compound, symmetry, functional, remark, result, experimental value
SrPdIn3Ga, Cm, r2SCAN, -, density 7.180 g/cm³; mean distance to the nearest neighbour 2.816 Å; lattice constant a 16.95 Å; lattice constant b 4.544 Å; lattice constant c 7.306 Å; β of the conventional cell 90.51 °, -
orthorhombic GaIn2ZnPt4, "Fmm2, #42", r2SCAN, -, density 14.80 g/cm³; mean distance to the nearest neighbour 2.782 Å; mean distance from Zn to its 12 nearest neighbours 2.843 Å; mean distance from In to its 12 nearest neighbours 2.835 Å, -
monoclinic Co3Mg2O8, "C2/m, #12", r2SCAN, -, density 4.691 g/cm³; mean distance to the nearest neighbour 1.872 Å; lattice constant a 10.00 Å; lattice constant b 5.593 Å; lattice constant c 4.749 Å; β of the conventional cell 109.6 °, -
rhombohedral Bi4Pb8I3Br, "R-3m, #166", r2SCAN, -, density 8.271 g/cm³; mean distance to the nearest neighbour 3.265 Å; lattice constant a 9.406 Å; lattice constant c 23.22 Å; mean distance from I to its 6 nearest neighbours 3.489 Å; mean distance from Br to its 6 nearest neighbours 3.453 Å, -
monoclinic Ti3SrO7, "P21/m, #11", r2SCAN, -, density 4.233 g/cm³; mean distance to the nearest neighbour 1.904 Å; lattice constant a 6.644 Å; lattice constant b 3.810 Å; lattice constant c 10.73 Å; β of the conventional cell 97.77 °, -
tetragonal NdLa3S4F4, "I4mm, #107", PBEsol, -, density 5.843 g/cm³; mean distance to the nearest neighbour 2.653 Å; lattice constant a 5.622 Å; lattice constant c 13.76 Å; mean distance from Nd to its 4 nearest neighbours 2.552 Å; mean distance from La to its 4 nearest neighbours 2.539 Å, -
monoclinic In3AlAsSb3, "Cm, #8", r2SCAN, -, density 5.288 g/cm³; mean distance to the nearest neighbour 2.630 Å; lattice constant a 8.963 Å; lattice constant b 8.984 Å; lattice constant c 7.738 Å; β of the conventional cell 125.1 °, -
Cs2KAu3C6, C2/m, r2SCAN, -, density 4.822 g/cm³; mean distance to the nearest neighbour 1.929 Å; lattice constant a 12.16 Å; lattice constant b 6.581 Å; lattice constant c 8.384 Å; β of the conventional cell 96.61 °, -
monoclinic Hg5ZnCd2S2Te6, "Cm, #8", r2SCAN, -, density 6.909 g/cm³; mean distance to the nearest neighbour 2.654 Å; lattice constant a 12.63 Å; lattice constant b 8.992 Å; lattice constant c 8.987 Å; β of the conventional cell 90.15 °, -
RuNi3Pt2, Amm2, r2SCAN, -, density 14.23 g/cm³; mean distance to the nearest neighbour 2.556 Å; lattice constant a 4.332 Å; lattice constant b 2.662 Å; lattice constant c 13.50 Å; mean distance from Ni to its 12 nearest neighbours 2.630 Å, -
orthorhombic Ga4Rh2IrLa2Mg, "I212121, #24", r2SCAN, -, density 8.289 g/cm³; mean distance to the nearest neighbour 2.689 Å; lattice constant a 5.922 Å; lattice constant b 5.924 Å; lattice constant c 22.36 Å; mean distance from Ir to its 5 nearest neighbours 2.547 Å, -
chalcopyrite SnMgAs2, -, HSE06, -, density 4.410 g/cm³; mean distance to the nearest neighbour 2.614 Å; lattice constant a 6.086 Å; lattice constant c 11.91 Å; mean distance from Sn to its 4 nearest neighbours 2.613 Å, -
CaH4O2BrCl, Cm, PBEsol, -, density 2.030 g/cm³; mean distance to the nearest neighbour 1.407 Å; lattice constant a 9.173 Å; lattice constant b 8.911 Å; lattice constant c 4.138 Å; β of the conventional cell 112.2 °, -
Mg4ZnCdO6, Pm, PBEsol, -, density 5.082 g/cm³; mean distance to the nearest neighbour 2.119 Å; lattice constant a 5.302 Å; lattice constant b 3.048 Å; lattice constant c 7.501 Å; β of the conventional cell 90.05 °, -
monoclinic InZnAl4Ga2Co6, "C2/m, #12", r2SCAN, -, density 6.976 g/cm³; mean distance to the nearest neighbour 2.437 Å; lattice constant a 8.004 Å; lattice constant b 8.093 Å; lattice constant c 5.742 Å; β of the conventional cell 91.29 °, -
orthorhombic Ga3BP4, "Amm2, #38", r2SCAN, -, density 3.766 g/cm³; mean distance to the nearest neighbour 2.183 Å; lattice constant a 3.676 Å; lattice constant b 9.228 Å; lattice constant c 8.937 Å; mean distance from Ga to its 4 nearest neighbours 2.336 Å, -
K4HfTi3S8, R-3m, r2SCAN, -, density 3.636 g/cm³; mean distance to the nearest neighbour 2.661 Å; lattice constant a 7.273 Å; lattice constant c 21.98 Å; mean distance from Hf to its 6 nearest neighbours 2.556 Å; mean distance from Ti to its 6 nearest neighbours 2.519 Å, -
tetragonal Fe8Ir, "I4/mmm, #139", PBEsol, doubtful, density 11.05 g/cm³; mean distance to the nearest neighbour 2.406 Å; lattice constant a 7.386 Å; lattice constant c 3.519 Å; mean distance from Fe to its 12 nearest neighbours 2.467 Å, -
monoclinic LiNa3C4N4, "Pm, #6", PBEsol, -, density 1.038 g/cm³; mean distance to the nearest neighbour 1.561 Å; lattice constant a 7.484 Å; lattice constant b 4.063 Å; lattice constant c 9.471 Å; β of the conventional cell 91.99 °, -
InGaS2, C2/c, PBEsol, -, density 4.459 g/cm³; lattice constant a 9.808 Å; lattice constant b 7.909 Å; lattice constant c 6.013 Å; β of the conventional cell 127.4 °, -
PdSi, P4/nmm, r2SCAN, -, density 7.861 g/cm³; mean distance to the nearest neighbour 2.449 Å; mean distance from Pd to its 10 nearest neighbours 2.679 Å, "PdSi (MnP type, Pnma): density = 7.62 g/cm³ (X-ray density)"
monoclinic PtPd2NiY4As4, "Pm, #6", r2SCAN, -, density 7.906 g/cm³; mean distance to the nearest neighbour 2.617 Å; lattice constant a 7.325 Å; lattice constant b 4.225 Å; lattice constant c 7.614 Å; β of the conventional cell 90.01 °, -
tetragonal Bi8Mg4Ca3Ba, "I4mm, #107", r2SCAN, -, density 6.724 g/cm³; mean distance to the nearest neighbour 3.145 Å; lattice constant a 6.493 Å; lattice constant c 23.74 Å; mean distance from Ba to its 12 nearest neighbours 3.742 Å; mean distance from Ca to its 12 nearest neighbours 3.676 Å, -
orthorhombic Li2SiSe3, "Cmc21, #36", PBEsol, -, density 3.406 g/cm³; mean distance to the nearest neighbour 2.343 Å; lattice constant a 12.16 Å; lattice constant b 7.102 Å; lattice constant c 6.296 Å; mean distance from Se to its nearest neighbour 2.264 Å, -